DFT results

NbGeSb in P4/nmm, no. 129 / DFT-PBE / density: 8.20 g/cm³ / energy above competing phases: -24 meV/atom / cohesive energy: 4.80 eV/atom / states at Fermi level: 0.30 per eV per atom
ThCr2Si2-type SrCo2P2 in I4/mmm / DFT-r2SCAN / formation energy: -0.8 eV/atom
strontium cadmium arsenide (SrCd2As2) in I4/mmm, no. 139 / DFT-r2SCAN / theoretical band gap: 0.2 eV
rubidium platinum chromium fluoride (RbPtCrF6) in F-43m, no. 216 / DFT-r2SCAN / net magnetic moment: 0.6 μB/atom